First-principles data

formula; symmetry; case; functional; remark; result
RuWTiC; #187; -; SCAN; -; formation energy -0.4 eV/atom
RhLiCs2Cl6; #164; -; PET-OMAD-S (machine-learned potential); -; lowest optical phonon at the zone centre (negative if imaginary) 40.26 cm⁻¹
GaLiTe2; #115; -; PET-MAD-S 1.6+D3(BJ) (machine-learned potential); -; "shear modulus (Hill average) 15.82 GPa; Young's modulus (Hill average) 40.73 GPa; elastic constant C11 70.43 GPa; elastic constant C12 8.87 GPa; elastic constant C13 21.26 GPa; elastic constant C33 45.50 GPa"
SnV; #191; -; WC; doubtful: it includes the strain energy of another functional's geometry; formation energy -0.1 eV/atom
PtCo2Fe; #123; -; HISS; doubtful: it relaxed to a cell whose proportions differ from the given one's by over 8%; "density of states within about 0.2 eV of the Fermi level 0.290 states/eV per atom; spin polarisation near the Fermi level -49.18 %; elastic constant C11 56.51 GPa; elastic constant C12 379.3 GPa; elastic constant C13 107.8 GPa; elastic constant C33 243.3 GPa"
Hf3NbC2N2; P-6m2; -; SevenNet-l3i5 (machine-learned potential); -; "shear modulus (Hill average) 122.7 GPa; Young's modulus (Hill average) 314.0 GPa; elastic constant C11 403.4 GPa; elastic constant C12 155.5 GPa; elastic constant C13 139.2 GPa; elastic constant C33 466.4 GPa"
TaNbP2; Pmm2; +1.5% biaxial strain in the (010) plane; r2SCAN; -; volume 16 Å³/atom
Ti3Se; #63; -; PBEsol; -; "density of states within about 0.2 eV of the Fermi level 0.792 states/eV per atom; shear modulus (Hill average) 64.37 GPa; Young's modulus (Hill average) 167.3 GPa; Poisson's ratio (Hill average) 0.299; longitudinal speed of sound in a polycrystal 6.200 km/s; transverse speed of sound in a polycrystal 3.318 km/s"
Na6K3As2P; #71; -; PBEsol; -; "longitudinal speed of sound in a polycrystal 4.099 km/s; transverse speed of sound in a polycrystal 2.378 km/s; elastic Debye temperature 272.1 K"
Cu2NiMo; #99; -; HSE06; -; elastic Debye temperature 403.2 K
Zr3S5Te; #156; +1.5% uniaxial strain parallel to [11-20]; HSE06+D3(BJ); -; "density of states within about 0.2 eV of the Fermi level 0.150 states/eV per atom; energy relative to the unstrained cell 1.928 meV/atom; uniaxial stress, positive in tension 1.837 GPa"
HfNb2Si2C5; P3m1; -; r2SCAN; -; volume 13 Å³/atom
K2RbCsOI2; #107; -; r2SCAN; -; "lowest optical phonon at the zone centre (negative if imaginary) 33.77 cm⁻¹; mean electronic relative permittivity 2.837; long-wavelength refractive index (mean over directions) 1.684"
Nd2Ni2GeSi; P-6m2; -; mBEEF; -; "density of states within about 0.2 eV of the Fermi level 1.841 states/eV per atom; spin polarisation near the Fermi level 49.96 %; largest spin moment on one atom 3.065 μB"
GeSiC; #156; P = 3 GPa; PBEsol; -; resistivity times mean free path, ρλ (along c) 18.21 10⁻¹⁶ Ω m²
Hg3BeS4; #121; -1% biaxial strain parallel to (001); PET-OMAD-S (machine-learned potential); -; volume 22 Å³/atom
trirutile Ta2ZnO6; -; -; MACE-MPA-0 (machine-learned potential); -; lowest optical phonon at the zone centre (negative if imaginary) 41.14 cm⁻¹
In4Ni; #221; -; PET-OMat-S (machine-learned potential); -; "shear modulus (Hill average) 16.40 GPa; Young's modulus (Hill average) 44.26 GPa; elastic constant C11 103.3 GPa; elastic constant C12 21.90 GPa; elastic constant C44 7.96 GPa; Poisson's ratio (Hill average) 0.349"
K2Rb3CsAs2; #156; -2% uniaxial strain parallel to [0001]; HSE06; -; computed band gap 0.6 eV
Al5As4Sb; #44; -; LDA; -; formation energy -0.4 eV/atom
epsilon-SnCu3; #59; -2.4% biaxial strain parallel to (010); PBEsol; without LO-TO splitting; highest zone-center phonon frequency 244 cm-1
CdLiSb; #216; -; PET-MAD-S 1.6 (machine-learned potential); -; volume 25 Å³/atom
Co4Mn3Fe; Im-3m; -; PBEsol; -; formation energy 0.0 eV/atom
LaBaS2F; #129; +1% biaxial strain parallel to (100), zero out-of-plane strain; revPBE0; without LO-TO splitting; highest zone-center phonon frequency 368 cm-1